First-principles data

formula, symmetry, method, net magnetization [μB/atom]
CaEuPBr, P2/m, GGA-PBEsol, 1.7